{"compound": "monoclinic HfCoLa2O6", "space_group": "P21/c", "method": "r²SCAN+U, with HSE06's ε∞", "highest phonon frequency at Γ with the non-analytical term correction [cm-1]": 692}